crystal; space group; case; method; remark; surface energy per unit area [J/m^2]
Zn₂Ca₂Sr; I4/mmm, #139; (100) surface, 4.9 Å thick; TM; doubtful: it includes the strain energy of another functional's geometry; 0.6
NiPd₅; R32, #155; (10-10) surface, 6.7 Å thick; MEAM (force field); -; 1.7
Rh₂Ca₂Sb; C2/c, #15; (100) surface, 9.6 Å thick; DFT-PBEsol; -; 1.2
SnNi₂Hf₂; P4₂/mnm, #136; (100) surface, 10.5 Å thick; SevenNet-l3i5 (machine-learned potential); -; 1.3
Ni2Al5; C2/c; (001) surface, 16.5 Å film; DFT (r2SCAN); doubtful: it includes the strain energy of another functional's geometry; 1.7
TiKS₂; R3m, #160; (11-20) surface, 7.1 Å thick; DFT (LDA); doubtful: it includes the strain energy of another functional's geometry; 0.5
La5IrGa2; Pbam; (010) surface, 12.1 Å film; DFT (r2SCAN); -; 0.8
CaSnO3; R-3; (10-11) surface, 13.6 Å film; hybrid DFT (HSE06); -; 1.4
SrGeOSe₂; P2₁2₁2₁, #19; (100) surface, 7.0 Å thick; BEEF-vdW; doubtful: it includes the strain energy of another functional's geometry; 0.5
In₅Cl₃I₂; C2/m, #12; (010) surface, 7.2 Å thick; DFT (r2SCAN); doubtful: the cell's symmetry or starting geometry may have kept it from a lower structure; 0.1
SnRuLa; C2/m, #12; (001) surface, 19.9 Å thick; PET-OMAD-S (machine-learned potential); -; 0.7
B-Ta₂O₅; -; (001) surface, 13.4 Å thick; DFT-PBEsol; -; 1.7
MoSc₂O₆; P4₂/mnm, #136; (001) surface, 18.5 Å thick; WC; doubtful: it includes the strain energy of another functional's geometry; 1.4
SnHf₈; I4/mmm, #139; (100) surface, 18.9 Å thick; vdW-DF-C09; doubtful: it includes the strain energy of another functional's geometry; 2.5
cubic Al₃Ti; -; (111) surface, 6.8 Å thick; DFT-PBEsol; -; 1.2
In6GaBi2; C2/m; (110) surface, 9.3 Å film; DFT-PBEsol; -; 0.4
ZnIrCrTi; F-43m, #216; (110) surface, 6.4 Å thick; DFT-PBEsol; -; 2.4
AuTaHf₂; P4/mmm, #123; (110) surface, 11.8 Å thick; hybrid DFT (HSE06); doubtful: it includes the strain energy of another functional's geometry; 2.0
HgNaRbF₆; P312, #149; (11-20) surface, 8.8 Å thick; DFT-PBEsol; -; 0.2
TiSiO₄; Cmmm, #65; (010) surface, 12.6 Å thick; rigid-ion Morse (force field); -; 1.7
TiTaNbRh; F-43m; (110) surface, 6.7 Å film; DFT (r2SCAN); -; 2.4
Sn₂Ag₂Ba₃; C2/m, #12; (010) surface, 9.9 Å thick; PET-OMat-S (machine-learned potential); -; 0.5
Sc2C; P-3m1; (11-20) surface, 6.6 Å film; DFT (r2SCAN); -; 1.6
Ga₅InMg₆; C2/m, #12; (010) surface, 19.3 Å thick; DFT-PBEsol; -; 0.8